RbKLiP (space group P63mc, no. 186)
functional: HISS
remark: doubtful: it relaxed to a cell whose proportions differ from the given one's by over 8%
Θ_D (elastic): 184.2 K

AlGeSb (space group R-3m, no. 166)
functional: DFT (PBEsol)
Θ_D (elastic): 268.7 K

Cd2Si2PSb3 (space group C2, no. 5)
functional: MACE-MPA-0 (machine-learned potential)
Θ_D (elastic): 192.3 K

CdHg3Se3Te (space group Cm, no. 8)
functional: DFT (PBEsol)
Θ_D (elastic): 145.8 K

Ca2CdSi (space group Fm-3m, no. 225)
functional: DFT (PBEsol)
Θ_D (elastic): 316.2 K

Ba2LuWO6 (space group C2/m, no. 12)
functional: DFT (PBEsol)
Θ_D (elastic): 435.5 K

HfTi3C4 (space group Cmmm, no. 65)
functional: DFT (PBEsol)
Θ_D (elastic): 757.0 K

Li2BiAsO6 (space group C2, no. 5)
functional: SevenNet-0 (machine-learned potential)
Θ_D (elastic): 336.6 K

VCuAl2 (space group P4/mmm, no. 123)
functional: HISS
Θ_D (elastic): 590.7 K

ZnY2Sc (space group P4/mmm, no. 123)
functional: DFT (PBEsol)
Θ_D (elastic): 280.2 K

TaZnGaMg (space group I-4m2, no. 119)
functional: HISS
Θ_D (elastic): 342.3 K

InAl2PAs2 (space group P3m1, no. 156)
functional: DFT (PBEsol)
Θ_D (elastic): 341.3 K

Ti2NiAl9 (space group P-1, no. 2)
functional: PET-OMat-S (machine-learned potential)
Θ_D (elastic): 480.7 K

GaAl2N2As (space group I-4m2, no. 119)
functional: DFT (PBEsol)
Θ_D (elastic): 489.8 K

Hf2ZrTiO8 (space group Cmmm)
functional: DFT (PBEsol)
Θ_D (elastic): 553.1 K

Mg2Pd2Al (space group Immm, no. 71)
functional: DFT (PBEsol)
Θ_D (elastic): 326.4 K